Relaxed structures from a DFT study of these cases:
- a C dangling bond (backed by three Si) with B in place of the C near the interface of Al2O3 on 4H-SiC(0001)
- a C dangling bond (backed by three Si) near the interface of Al2O3 on 4H-SiC(0001)

They can include metastable forms and reference structures, such as a clean host or a free molecule. Learned potentials proposed many of the starting structures, and made any amorphous part.

A periodic cell (Al50BC74H3O81Si75, charge -2), relaxed in r2SCAN:
284
Lattice="11.0974 0 0 -0.4268 11.0892 0 0.2194 0.2714 24.2736" pbc="T T T"
C 8.186 0.787 0.119
B 9.526 5.909 0.132
C 10.345 3.067 0.217
C 7.294 3.698 0.191
C 4.293 4.416 0.181
C 6.468 6.64 0.223
C 8.703 8.91 0.232
C 5.596 9.616 0.176
C 0.076 0.076 0.293
C 5.172 1.493 0.318
C 3.442 7.497 0.298
C 0.491 8.196 0.259
C 2.596 10.462 0.293
C 2.218 2.321 0.396
C 1.359 5.231 0.42
Si 6.497 0.253 0.794
Si 8.638 2.528 0.763
Si 5.62 3.247 0.83
Si 7.799 5.424 0.81
Si 4.751 6.172 0.762
Si 6.913 8.373 0.76
Si 9.014 10.667 0.828
Si 0.446 1.843 0.863
Si 1.727 6.995 0.911
Si 9.92 7.607 0.924
Si 3.938 9.193 0.896
Si 0.885 9.882 0.886
Si 3.494 1.057 0.983
Si 2.656 4.038 1.017
Si 10.708 4.738 1.056
C 6.479 0.283 2.724
C 8.607 2.51 2.723
C 4.743 6.208 2.712
C 6.919 8.423 2.701
C 9.033 10.652 2.743
C 3.481 1.041 2.833
C 0.502 1.789 2.782
C 5.611 3.25 2.75
C 7.738 5.453 2.767
C 1.767 6.957 2.812
C 9.888 7.686 2.825
C 3.901 9.191 2.779
C 0.923 9.913 2.784
C 2.635 4.006 2.867
C 10.748 4.72 2.914
Si 5.2 7.93 3.344
Si 1.758 0.546 3.413
Si 9.878 1.292 3.377
Si 6.907 2.018 3.353
Si 3.927 2.773 3.435
Si 9.011 4.23 3.408
Si 6.04 4.982 3.367
Si 3.059 5.742 3.423
Si 8.174 7.176 3.376
Si 2.196 8.68 3.414
Si 10.302 9.414 3.394
Si 7.329 10.144 3.358
Si 4.355 10.896 3.406
Si 0.921 3.494 3.464
Si 0.061 6.46 3.454
C 1.769 0.542 5.312
C 9.878 1.288 5.294
C 6.891 2.016 5.276
C 3.913 2.761 5.325
C 9.014 4.232 5.316
C 6.027 4.981 5.287
C 3.054 5.727 5.323
C 0.065 6.462 5.343
C 8.165 7.195 5.292
C 5.186 7.934 5.269
C 2.199 8.678 5.314
C 10.306 9.425 5.301
C 7.319 10.148 5.274
C 4.336 10.893 5.303
C 0.926 3.491 5.35
Si 6.47 0.292 5.906
Si 3.478 1.034 5.924
Si 0.488 1.769 5.935
Si 8.589 2.512 5.916
Si 5.623 3.258 5.915
Si 2.631 3.996 5.941
Si 10.728 4.728 5.936
Si 7.737 5.472 5.912
Si 4.762 6.214 5.92
Si 1.771 6.952 5.943
Si 9.872 7.697 5.918
Si 6.89 8.426 5.906
Si 3.909 9.165 5.918
Si 0.915 9.905 5.926
Si 9.022 10.651 5.908
C 6.455 0.289 7.801
C 3.474 1.036 7.815
C 0.488 1.766 7.827
C 8.581 2.511 7.817
C 5.62 3.261 7.812
C 2.628 3.994 7.832
C 10.727 4.728 7.83
C 7.744 5.479 7.807
C 4.759 6.217 7.82
C 1.769 6.943 7.834
C 9.871 7.7 7.806
C 6.88 8.429 7.807
C 3.9 9.167 7.822
C 0.916 9.897 7.82
C 9.015 10.652 7.804
Si 8.149 0.783 8.436
Si 5.186 1.533 8.427
Si 2.2 2.268 8.449
Si 10.291 2.994 8.437
Si 4.338 4.489 8.445
Si 9.447 5.98 8.441
Si 0.48 8.17 8.449
Si 8.585 8.925 8.436
Si 10.729 11.125 8.436
Si 7.32 3.77 8.454
Si 1.339 5.217 8.459
Si 6.469 6.702 8.454
Si 3.475 7.442 8.457
Si 5.606 9.655 8.457
Si 2.618 10.404 8.452
C 8.121 0.777 10.337
C 5.18 1.546 10.304
C 10.274 2.98 10.323
C 4.332 4.483 10.347
C 9.461 5.996 10.317
C 6.472 6.697 10.345
C 0.486 8.157 10.348
C 8.577 8.933 10.319
C 10.73 11.111 10.325
C 2.202 2.275 10.365
C 7.323 3.79 10.378
C 1.334 5.2 10.369
C 3.461 7.437 10.362
C 5.59 9.65 10.369
C 2.613 10.417 10.362
Si 0.477 1.756 10.909
Si 8.555 2.497 10.901
Si 5.622 3.26 10.936
Si 10.695 4.722 10.943
Si 8.997 10.652 10.911
Si 6.407 0.29 10.985
Si 3.49 1.059 10.963
Si 2.627 3.999 10.956
Si 7.792 5.533 11.033
Si 4.769 6.214 10.954
Si 1.754 6.916 10.972
Si 9.86 7.718 10.963
Si 6.878 8.417 10.997
Si 3.882 9.16 10.966
Si 0.909 9.876 10.954
H 0.503 1.713 12.384
H 4.74 6.188 12.447
O 10.589 4.663 12.527
O 9.06 10.739 12.547
O 6.176 0.347 12.617
O 3.626 1.149 12.642
O 8.424 2.44 12.565
O 5.596 3.186 12.613
O 2.768 4.016 12.641
O 1.824 6.872 12.638
O 9.746 7.896 12.618
O 6.911 8.276 12.596
O 3.761 9.254 12.617
O 0.881 9.679 12.598
O 8.015 5.686 12.668
Al 4.244 10.824 13.489
Al 3.987 2.892 13.584
Al 8.117 7.429 13.561
Al 9.34 4.132 13.651
Al 1.985 8.488 13.692
Al 10.158 9.446 13.695
Al 9.55 1.061 13.753
Al 6.893 2.37 13.764
Al 2.534 5.426 13.947
O 10.307 2.638 14.138
O 10.479 11.141 14.398
O 7.943 1.038 14.61
O 7.723 3.781 14.592
O 8.684 8.921 14.61
O 2.698 10.15 14.595
O 5.105 1.936 14.661
O 2.857 7.088 14.738
O 3.912 4.39 14.751
O 0.449 8.767 14.778
O 2.024 1.712 14.867
Al 1.088 11.079 14.883
O 1.239 4.571 14.965
O 9.747 5.26 15.022
Al 0.685 2.825 15.064
O 5.15 10.431 15.118
O 7.6 6.829 15.221
Al 7.934 5.152 15.727
Al 6.648 11.199 15.781
Al 0.103 5.51 15.99
Al 3.814 9.614 16.067
Al 8.112 8.41 16.215
Al 4.697 1.413 16.294
Al 4.412 4.406 16.447
Al 2.81 7.171 16.502
O 10.946 2.417 16.637
O 0.945 6.909 16.617
Al 0.343 8.632 16.618
O 0.566 10.692 16.609
O 6.206 4.385 16.766
O 4.508 8.001 16.818
O 2.296 8.894 16.843
O 6.37 1.403 16.897
O 7.338 10.035 16.886
O 3.46 11.114 17.015
O 9.668 8.466 17.141
O 4 2.797 17.184
O 8.901 5.11 17.293
O 3.219 5.539 17.278
Al 0.221 0.972 17.574
O 0.334 4.723 17.637
Al 6.824 2.96 17.724
O 7.253 7.474 17.671
Al 10.028 3.596 17.777
Al 1.9 10.444 17.864
O 8.511 2.669 18.095
Al 5.602 7.795 18.209
Al 8.626 6.54 18.326
O 1.838 1.091 18.353
Al 1.854 5.169 18.448
O 9.605 11.262 18.491
Al 3.218 2.14 18.649
O 0.563 9.066 18.59
Al 7.089 10.333 18.677
O 5.499 9.506 18.869
Al 9.879 9.122 18.996
O 10.621 2.639 19.245
O 2.306 3.57 19.263
Al 9.129 1.48 19.409
O 6.118 3.47 19.367
O 9.814 7.26 19.404
O 2.642 10.006 19.383
O 7.346 0.834 19.525
O 4.567 1.184 19.479
O 5.32 6.489 19.501
O 8.139 9.295 19.577
O 8.056 5.574 19.687
O 1.693 6.452 19.681
Al 4.265 10.462 19.702
Al 6.426 5.141 19.945
Al 1.732 8.399 19.86
Al 0.918 2.921 20.253
Al 5.872 2.057 20.475
O 3.358 8.142 20.622
O 10.173 9.797 20.8
Al 9.372 6.278 20.883
O 1.496 1.388 21.032
Al 4.428 6.915 21.087
O 9.594 1.177 21.196
O 0.611 4.262 21.28
Al 1.547 5.785 21.448
Al 8.544 9.217 21.383
Al 11.132 0.268 21.503
O 4.495 10.317 21.452
O 4.389 2.554 21.595
O 3.459 5.456 21.559
O 1.288 8.973 21.572
O 11 6.73 21.707
O 8.271 7.445 21.654
O 7.161 2.322 21.786
O 9.136 4.671 21.844
O 6.415 5.166 21.77
O 5.742 7.882 21.857
O 7.273 10.367 21.957
Al 2.937 1.442 22.145
Al 2.969 9.307 22.07
Al 8.252 0.957 22.388
Al 7.631 3.956 22.499
Al 5.758 9.596 22.484
Al 3.926 4.072 22.63
Al 6.932 6.796 22.579
Al -0.002 8.29 22.681
Al 10.644 4.733 22.895
O 2.73 10.946 23.031
O 0.426 0.407 23.14
O 3.526 8.024 23.135
O 9.435 9.177 23.072
O 2.623 2.817 23.198
O 1.383 5.348 23.25
H 5.359 1.758 23.498

A periodic cell (Al50BC74H3O81Si75, charge -1, net moment 1 μB), relaxed in r2SCAN:
284
Lattice="11.0974 0 0 -0.4268 11.0892 0 0.2194 0.2714 24.2736" pbc="T T T"
C 8.174 0.79 0.118
C 10.342 3.035 0.212
C 7.279 3.697 0.201
C 4.286 4.416 0.177
C 6.442 6.646 0.217
C 0.472 8.212 0.218
C 8.677 8.927 0.24
C 5.583 9.616 0.173
C 0.066 0.067 0.291
C 5.164 1.492 0.315
B 9.481 5.93 0.275
C 3.423 7.5 0.285
C 2.591 10.464 0.289
C 2.215 2.318 0.386
C 1.345 5.219 0.401
Si 6.484 0.251 0.796
Si 8.613 2.518 0.774
Si 5.602 3.241 0.836
Si 7.719 5.419 0.84
Si 4.727 6.175 0.762
Si 6.894 8.38 0.77
Si 9 10.677 0.838
Si 0.456 1.817 0.87
Si 1.705 7 0.883
Si 9.917 7.68 0.934
Si 3.924 9.193 0.896
Si 0.882 9.885 0.884
Si 3.489 1.055 0.983
Si 2.653 4.034 1.01
Si 10.733 4.701 1.041
C 6.469 0.283 2.722
C 8.599 2.51 2.719
C 5.599 3.251 2.75
C 4.73 6.209 2.707
C 6.906 8.424 2.701
C 9.022 10.655 2.746
C 3.473 1.042 2.83
C 0.493 1.787 2.777
C 7.725 5.454 2.772
C 1.752 6.956 2.788
C 9.88 7.693 2.824
C 3.891 9.19 2.775
C 0.915 9.912 2.779
C 2.623 4.006 2.858
C 10.727 4.721 2.891
Si 5.187 7.931 3.348
Si 1.753 0.544 3.416
Si 9.868 1.292 3.383
Si 6.895 2.016 3.356
Si 3.915 2.773 3.437
Si 8.997 4.228 3.411
Si 6.02 4.982 3.375
Si 3.045 5.744 3.417
Si 0.053 6.463 3.446
Si 8.163 7.183 3.379
Si 2.186 8.678 3.411
Si 10.296 9.422 3.402
Si 7.318 10.146 3.364
Si 4.345 10.895 3.408
Si 0.911 3.494 3.46
C 1.76 0.543 5.309
C 9.87 1.29 5.292
C 6.883 2.017 5.274
C 3.903 2.763 5.322
C 0.914 3.494 5.34
C 9.006 4.234 5.311
C 6.018 4.983 5.285
C 3.044 5.729 5.314
C 0.056 6.461 5.333
C 8.158 7.197 5.288
C 5.178 7.935 5.267
C 2.19 8.676 5.308
C 10.298 9.427 5.3
C 7.311 10.149 5.273
C 4.328 10.893 5.3
Si 6.462 0.292 5.908
Si 3.47 1.035 5.926
Si 0.48 1.771 5.935
Si 8.581 2.513 5.92
Si 5.615 3.258 5.917
Si 2.621 3.999 5.939
Si 10.718 4.73 5.937
Si 7.729 5.474 5.914
Si 4.752 6.217 5.921
Si 1.762 6.953 5.942
Si 9.865 7.698 5.919
Si 6.881 8.427 5.909
Si 3.901 9.166 5.919
Si 0.908 9.906 5.928
Si 9.013 10.652 5.912
C 6.449 0.29 7.8
C 3.467 1.037 7.812
C 0.482 1.769 7.823
C 8.575 2.513 7.815
C 5.614 3.263 7.81
C 2.62 3.996 7.828
C 10.72 4.729 7.826
C 7.737 5.481 7.805
C 4.751 6.218 7.817
C 1.762 6.944 7.83
C 9.865 7.701 7.803
C 6.874 8.43 7.805
C 3.893 9.168 7.819
C 0.91 9.898 7.817
C 9.009 10.653 7.803
Si 8.143 0.784 8.438
Si 5.18 1.534 8.427
Si 2.194 2.269 8.449
Si 10.285 2.996 8.438
Si 4.331 4.49 8.444
Si 9.441 5.981 8.443
Si 8.579 8.926 8.437
Si 10.724 11.126 8.436
Si 7.315 3.772 8.455
Si 1.332 5.218 8.46
Si 6.462 6.703 8.455
Si 3.468 7.443 8.456
Si 0.475 8.171 8.45
Si 5.6 9.656 8.458
Si 2.613 10.406 8.452
C 8.118 0.779 10.337
C 5.176 1.547 10.302
C 10.27 2.983 10.323
C 4.328 4.484 10.343
C 9.457 5.997 10.318
C 6.467 6.699 10.346
C 0.482 8.159 10.348
C 8.573 8.934 10.319
C 10.726 11.112 10.323
C 2.198 2.275 10.363
C 7.32 3.793 10.376
C 1.329 5.201 10.368
C 3.456 7.438 10.358
C 5.586 9.65 10.368
C 2.61 10.418 10.361
Si 0.474 1.758 10.908
Si 8.552 2.499 10.902
Si 5.619 3.262 10.932
Si 10.69 4.724 10.946
Si 8.995 10.653 10.912
Si 6.404 0.291 10.983
Si 3.488 1.06 10.962
Si 2.624 3.999 10.954
Si 7.787 5.536 11.037
Si 4.764 6.215 10.953
Si 1.751 6.916 10.971
Si 9.857 7.719 10.964
Si 6.874 8.418 11
Si 3.877 9.16 10.963
Si 0.906 9.878 10.954
H 0.499 1.712 12.384
H 4.733 6.189 12.445
O 10.585 4.668 12.53
O 9.065 10.738 12.548
O 6.177 0.345 12.615
O 3.628 1.15 12.641
O 8.427 2.442 12.565
O 5.6 3.19 12.608
O 2.769 4.015 12.638
O 1.828 6.87 12.637
O 9.745 7.897 12.619
O 6.91 8.282 12.6
O 3.755 9.251 12.616
O 0.883 9.682 12.6
O 8.009 5.695 12.671
Al 4.247 10.824 13.484
Al 3.996 2.897 13.576
Al 8.114 7.431 13.564
Al 9.346 4.128 13.659
Al 1.998 8.49 13.684
Al 10.164 9.443 13.695
Al 9.558 1.058 13.753
Al 6.898 2.37 13.761
Al 2.543 5.43 13.937
O 10.315 2.636 14.139
O 10.484 11.137 14.402
O 7.952 1.036 14.61
O 7.729 3.78 14.596
O 8.694 8.917 14.619
O 2.708 10.152 14.597
O 5.12 1.943 14.652
O 3.921 4.396 14.743
O 2.869 7.091 14.734
O 0.46 8.762 14.778
O 2.032 1.709 14.87
Al 1.096 11.078 14.873
O 1.251 4.571 14.963
O 9.753 5.252 15.043
Al 0.695 2.824 15.06
O 5.158 10.437 15.121
O 7.607 6.83 15.235
Al 7.934 5.15 15.734
Al 6.666 11.189 15.779
Al 0.121 5.511 15.985
Al 3.824 9.617 16.063
Al 8.133 8.398 16.225
Al 4.715 1.408 16.276
Al 4.425 4.41 16.435
Al 2.828 7.173 16.495
O 10.955 2.411 16.639
O 0.963 6.906 16.63
Al 0.359 8.631 16.613
O 0.58 10.69 16.608
O 6.218 4.39 16.762
O 4.524 8.003 16.821
O 2.308 8.895 16.845
O 6.383 1.395 16.895
O 7.355 10.028 16.894
O 3.471 11.121 17.014
O 4.021 2.798 17.167
O 9.688 8.463 17.155
O 8.888 5.093 17.315
O 3.234 5.544 17.279
Al 0.231 0.961 17.563
O 0.336 4.723 17.637
Al 6.837 2.957 17.705
O 7.278 7.46 17.704
Al 10.03 3.59 17.765
Al 1.917 10.454 17.852
O 8.52 2.646 18.083
Al 5.618 7.789 18.208
O 1.845 1.102 18.358
Al 1.858 5.183 18.433
Al 8.642 6.511 18.36
O 9.639 11.25 18.522
Al 3.241 2.143 18.622
O 0.575 9.073 18.602
Al 7.106 10.326 18.68
O 5.523 9.497 18.876
Al 9.894 9.102 18.999
O 10.617 2.645 19.248
O 2.33 3.577 19.244
Al 9.139 1.476 19.403
O 6.144 3.47 19.359
O 9.823 7.255 19.434
O 2.673 10.011 19.36
O 7.357 0.826 19.537
O 4.582 1.194 19.474
O 5.342 6.473 19.506
O 8.164 9.304 19.596
O 8.106 5.542 19.747
O 1.681 6.453 19.689
Al 4.29 10.474 19.681
Al 1.764 8.421 19.838
Al 6.456 5.131 19.945
Al 0.954 2.897 20.197
Al 5.897 2.057 20.461
O 3.373 8.139 20.605
Al 9.406 6.297 20.935
O 10.193 9.746 20.875
O 1.505 1.388 21.035
Al 4.427 6.904 21.069
O 9.606 1.17 21.197
O 0.619 4.241 21.245
Al 1.523 5.816 21.448
Al 8.527 9.21 21.397
O 4.505 10.329 21.439
Al 11.144 0.27 21.493
O 1.338 9.051 21.532
O 4.409 2.56 21.595
O 3.436 5.468 21.58
O 8.271 7.433 21.698
O 7.185 2.337 21.783
O 6.421 5.161 21.776
O 11.011 6.805 21.759
O 5.732 7.889 21.846
O 9.178 4.71 21.978
O 7.268 10.373 21.96
Al 2.965 1.442 22.132
Al 3.005 9.325 22.051
Al 8.256 0.956 22.384
Al 7.626 3.959 22.519
Al 5.755 9.603 22.482
Al 3.931 4.07 22.623
Al 6.895 6.798 22.575
Al 0.007 8.45 22.595
Al 10.757 4.443 22.833
O 2.748 10.955 23.031
O 0.413 0.366 23.138
O 3.517 8.03 23.124
O 9.399 9.181 23.092
O 2.618 2.813 23.186
O 1.323 5.28 23.241
H 5.354 1.76 23.495

A periodic cell (Al50BC74H3O81Si75), relaxed in r2SCAN:
284
Lattice="11.0974 0 0 -0.4268 11.0892 0 0.2194 0.2714 24.2736" pbc="T T T"
C 8.162 0.799 0.117
C 10.333 3.021 0.207
C 7.267 3.699 0.206
C 4.277 4.419 0.172
C 6.419 6.656 0.209
C 0.458 8.228 0.19
C 8.652 8.949 0.247
C 5.572 9.618 0.173
C 0.054 0.069 0.29
C 5.156 1.493 0.312
C 3.404 7.505 0.275
C 2.586 10.469 0.284
C 2.209 2.318 0.377
C 1.323 5.211 0.377
B 9.434 5.96 0.547
Si 6.473 0.253 0.798
Si 8.594 2.513 0.785
Si 5.584 3.238 0.839
Si 4.703 6.18 0.759
Si 6.876 8.39 0.78
Si 8.985 10.695 0.847
Si 0.46 1.807 0.88
Si 7.626 5.409 0.864
Si 1.686 7.004 0.863
Si 3.912 9.195 0.897
Si 0.88 9.895 0.881
Si 3.483 1.056 0.982
Si 2.648 4.033 1.001
Si 9.923 7.773 0.951
Si 10.761 4.657 1.05
C 6.461 0.286 2.721
C 8.592 2.513 2.719
C 5.591 3.254 2.748
C 4.721 6.213 2.703
C 6.896 8.428 2.704
C 9.014 10.661 2.749
C 3.465 1.046 2.827
C 0.487 1.788 2.778
C 2.613 4.01 2.848
C 7.722 5.461 2.781
C 1.74 6.957 2.771
C 9.873 7.697 2.832
C 3.882 9.192 2.773
C 0.909 9.915 2.774
C 10.717 4.72 2.894
Si 1.75 0.545 3.42
Si 9.862 1.294 3.392
Si 6.885 2.017 3.362
Si 3.906 2.775 3.438
Si 8.988 4.224 3.422
Si 6.001 4.983 3.383
Si 3.035 5.748 3.414
Si 0.051 6.466 3.45
Si 8.151 7.195 3.391
Si 5.176 7.935 3.353
Si 2.179 8.68 3.409
Si 10.292 9.437 3.412
Si 7.308 10.151 3.371
Si 4.337 10.898 3.411
Si 0.911 3.491 3.467
C 1.754 0.546 5.309
C 9.864 1.293 5.293
C 6.877 2.021 5.273
C 3.897 2.768 5.32
C 0.909 3.498 5.34
C 9 4.237 5.312
C 6.013 4.987 5.284
C 3.037 5.733 5.309
C 0.051 6.463 5.33
C 8.153 7.202 5.289
C 5.171 7.939 5.267
C 2.183 8.678 5.303
C 10.293 9.431 5.302
C 7.305 10.153 5.274
C 4.321 10.897 5.299
Si 6.455 0.296 5.913
Si 3.465 1.038 5.929
Si 0.475 1.773 5.941
Si 8.575 2.515 5.926
Si 5.609 3.261 5.92
Si 2.617 4.003 5.942
Si 10.714 4.734 5.944
Si 7.723 5.479 5.921
Si 4.745 6.222 5.924
Si 1.758 6.956 5.944
Si 9.86 7.701 5.925
Si 6.874 8.432 5.915
Si 3.894 9.17 5.922
Si 0.905 9.908 5.933
Si 9.006 10.656 5.918
C 6.446 0.293 7.8
C 3.464 1.041 7.811
C 0.479 1.773 7.824
C 8.571 2.517 7.816
C 5.611 3.267 7.808
C 2.616 4 7.826
C 10.716 4.733 7.827
C 7.734 5.485 7.805
C 4.748 6.221 7.815
C 1.758 6.947 7.829
C 9.862 7.704 7.804
C 6.87 8.433 7.806
C 3.889 9.172 7.818
C 0.907 9.901 7.817
C 9.005 10.657 7.804
Si 8.14 0.787 8.441
Si 5.177 1.538 8.428
Si 10.283 3 8.442
Si 4.328 4.494 8.444
Si 9.438 5.985 8.447
Si 8.576 8.93 8.441
Si 10.721 11.129 8.439
Si 2.192 2.273 8.451
Si 7.312 3.776 8.458
Si 1.329 5.222 8.462
Si 6.458 6.707 8.458
Si 3.464 7.447 8.458
Si 0.472 8.175 8.454
Si 5.596 9.66 8.46
Si 2.61 10.41 8.455
C 8.118 0.782 10.338
C 5.176 1.551 10.301
C 10.27 2.987 10.325
C 4.327 4.488 10.341
C 9.455 6.001 10.319
C 6.465 6.702 10.348
C 0.481 8.163 10.35
C 8.571 8.938 10.321
C 10.725 11.116 10.323
C 2.197 2.279 10.362
C 7.321 3.797 10.375
C 1.328 5.205 10.367
C 3.454 7.442 10.357
C 5.584 9.653 10.368
C 2.608 10.422 10.361
Si 0.474 1.761 10.91
Si 8.552 2.503 10.904
Si 5.62 3.267 10.93
Si 10.69 4.729 10.949
Si 8.994 10.656 10.915
Si 6.403 0.294 10.983
Si 3.488 1.065 10.963
Si 2.623 4.003 10.953
Si 7.786 5.54 11.041
Si 4.762 6.219 10.953
Si 1.75 6.919 10.972
Si 9.855 7.723 10.967
Si 6.872 8.422 11.004
Si 3.876 9.164 10.963
Si 0.905 9.882 10.957
H 0.504 1.713 12.385
H 4.729 6.191 12.445
O 10.585 4.678 12.534
O 9.069 10.741 12.55
O 6.179 0.345 12.614
O 3.631 1.155 12.642
O 8.428 2.446 12.566
O 5.605 3.198 12.603
O 2.772 4.02 12.635
O 1.831 6.873 12.637
O 9.745 7.902 12.622
O 6.909 8.288 12.603
O 3.752 9.255 12.617
O 0.885 9.687 12.603
O 8.008 5.7 12.676
Al 4.249 10.829 13.48
Al 4.005 2.908 13.57
Al 8.114 7.436 13.567
Al 9.349 4.134 13.665
Al 2.004 8.494 13.682
Al 10.167 9.446 13.697
Al 9.563 1.064 13.752
Al 6.903 2.375 13.76
Al 2.55 5.439 13.93
O 10.32 2.642 14.137
O 10.488 11.14 14.406
O 7.96 1.039 14.61
O 5.136 1.958 14.643
O 7.735 3.784 14.6
O 8.699 8.92 14.625
O 2.713 10.158 14.6
O 3.931 4.408 14.734
O 2.875 7.1 14.733
O 0.465 8.761 14.78
O 2.039 1.715 14.872
Al 1.102 11.087 14.868
O 1.26 4.577 14.961
Al 0.702 2.829 15.054
O 9.757 5.253 15.059
O 5.158 10.459 15.13
O 7.612 6.834 15.245
Al 7.932 5.152 15.74
Al 6.683 11.187 15.779
Al 0.134 5.516 15.981
Al 3.827 9.627 16.065
Al 8.145 8.392 16.229
Al 4.736 1.402 16.257
Al 4.438 4.418 16.421
Al 2.842 7.18 16.492
O 10.958 2.411 16.634
O 0.978 6.906 16.642
Al 0.371 8.633 16.608
O 0.589 10.697 16.61
O 6.231 4.4 16.758
O 4.534 8.014 16.824
O 6.397 1.392 16.896
O 2.314 8.901 16.851
O 7.364 10.023 16.901
O 3.473 11.136 17.02
O 4.048 2.799 17.143
O 9.701 8.464 17.161
O 8.878 5.081 17.331
O 3.251 5.553 17.274
Al 0.233 0.962 17.557
O 0.338 4.723 17.637
Al 6.848 2.961 17.689
O 7.294 7.452 17.729
Al 10.032 3.588 17.752
Al 1.922 10.465 17.85
O 8.527 2.634 18.079
Al 5.628 7.789 18.208
O 1.845 1.122 18.37
Al 1.868 5.194 18.416
Al 8.652 6.493 18.381
O 9.658 11.24 18.54
Al 3.272 2.143 18.588
O 0.579 9.084 18.612
Al 7.115 10.325 18.683
O 5.538 9.495 18.887
Al 9.899 9.094 18.987
O 10.623 2.637 19.236
O 2.368 3.582 19.213
Al 9.147 1.476 19.397
O 6.164 3.473 19.354
O 9.824 7.26 19.45
O 2.687 10.022 19.351
O 4.598 1.204 19.471
O 5.359 6.465 19.513
O 7.365 0.826 19.551
O 8.181 9.316 19.612
O 1.677 6.454 19.69
Al 4.302 10.484 19.669
O 8.146 5.518 19.792
Al 1.779 8.436 19.826
Al 6.479 5.127 19.945
Al 1 2.861 20.121
Al 5.921 2.058 20.447
O 3.381 8.142 20.593
O 10.205 9.721 20.936
O 1.516 1.384 21.036
Al 9.431 6.314 20.962
Al 4.421 6.9 21.055
O 9.617 1.176 21.201
O 0.648 4.204 21.191
Al 1.501 5.826 21.436
Al 8.514 9.211 21.407
O 4.507 10.343 21.433
Al 11.155 0.278 21.487
O 1.364 9.097 21.51
O 4.424 2.564 21.6
O 3.418 5.477 21.598
O 8.275 7.427 21.732
O 7.209 2.357 21.781
O 6.436 5.16 21.782
O 11.018 6.854 21.777
O 5.723 7.899 21.837
Al 3.022 9.338 22.037
O 7.263 10.381 21.963
Al 2.985 1.444 22.122
O 9.236 4.751 22.095
Al 8.258 0.961 22.379
Al 7.639 3.97 22.528
Al -0.001 8.541 22.533
Al 5.75 9.613 22.479
Al 3.936 4.069 22.613
Al 6.869 6.804 22.565
Al 10.839 4.22 22.755
O 2.755 10.963 23.033
O 0.402 0.358 23.139
O 3.509 8.038 23.117
O 9.369 9.19 23.11
O 2.605 2.816 23.175
O 1.246 5.246 23.225
H 5.35 1.762 23.491
